Computed values

compound & symmetry & functional & magnetic moment per atom [μB per atom] & lab value \\
\hline
B2 FeRh & Pm-3m & DFT (PBE) & 2.10 & saturation moment per atom = 1.85 μB (CsCl-type, polycrystal, 52.0 at.% Rh; high-temperature ferromagnetic phase, extrapolated to 0 K, magnetization) \\